Computed values

Q: What does r2SCAN give for the (11-22) surface of CaNd5Mg3 (P63/mcm)?
A: The surface energy is 0.84 J/m².

Q: What does r2SCAN give for the (10-14) mu-Ta6Fe7 surface?
A: The surface energy is 3.07 J/m².

Q: What does r2SCAN give for the (101) surface of CaSc2O4 (Pnma)?
A: The surface energy is 1.50 J/m².

Task: estimate the r2SCAN result for the (11-20) Sn1 Ti2 surface (P6_3/mmc).
Answer: surface energy 1.46 J/m²